| Crystal | Space group | System | Method | Remark | Result |
|---|---|---|---|---|---|
| Pd3B | Pnma, No. 62 | platinum atom occupying a palladium lattice site (PtPd) (13-fold site), substituted fraction x = 1/24 | r2SCAN+SOC | - | average DOS within approximately ±0.4 eV of the Fermi level 0.360 states/eV per atom |
| TiRh3 | Pm-3m, No. 221 | - | r2SCAN | - | average DOS within approximately ±0.4 eV of the Fermi level 0.839 states/eV per atom |
| TaNbN | P-3m1 | Zr substituting for Nb, 1 in 8 | LDA | - | average DOS within approximately ±0.4 eV of the Fermi level 0.431 states/eV per atom |
| Mo3VS3Te5 | P1 | Ta substituting for Mo (site 1 of 3), 1 in 6 | HSE06 | - | average DOS within approximately ±0.4 eV of the Fermi level 0.326 states/eV per atom |
| CrB-type scandium monosilicide | Cmcm | Na substituting for Sc, 1 out of 14 | PBEsol | - | average DOS within approximately ±0.4 eV of the Fermi level 0.520 states/eV per atom |
| Mo5Al3 | C2/c | Mn substituting for Mo (14-fold site), 1 in 20 | BEEF-vdW | - | average DOS within approximately ±0.4 eV of the Fermi level 0.638 states/eV per atom; spin polarization near the Fermi level 3.15 %; total spin magnetic moment of the cell 1.619 μB; maximum local spin moment 1.655 μB |
| Y2ScGa2 | P4/mbm | Gd substituting for Y, 1 in 12 | HSEsol | - | average DOS within approximately ±0.4 eV of the Fermi level 0.671 states/eV per atom; spin polarization near the Fermi level -2.21 %; total spin magnetic moment of the cell 7.214 μB; maximum local spin moment 7.198 μB |
| HfPdCuGa | F-43m | Mo substituting for Hf, 1 in 8 | rev-vdW-DF2 | - | average DOS within approximately ±0.4 eV of the Fermi level 0.326 states/eV per atom |
| Co6AgCu | C2/m, No. 12 | - | BEEF-vdW | - | average DOS within approximately ±0.4 eV of the Fermi level 1.169 states/eV per atom; spin polarization near the Fermi level -74.76 %; maximum local spin moment 1.703 μB |
| Nb12MoAl3 | Pmmm | neutral Al vacancy (site 1 of 2), 32-atom cell | HSE06 | - | average DOS within approximately ±0.4 eV of the Fermi level 0.815 states/eV per atom |
| Fe5Si3 | P6_3/mcm, No. 193 | iridium atom occupying an iron lattice site (IrFe) (8-fold site), substituted fraction x = 1/20 | r2SCAN+rVV10 | doubtful: the cells may differ in a second way, such as a distortion that only some of them made, so their differences needn't come from the stated change | average DOS within approximately ±0.4 eV of the Fermi level 0.653 states/eV per atom; spin polarization near the Fermi level -59.17 %; total spin magnetic moment of the cell 36.08 μB; maximum local spin moment 2.305 μB |
| Zr4Bi3 | I-43d, No. 220 | neutral zirconium self-interstitial (Zr_i), supercell of 28 atoms | rMS-RPBEl | - | average DOS within approximately ±0.4 eV of the Fermi level 0.699 states/eV per atom |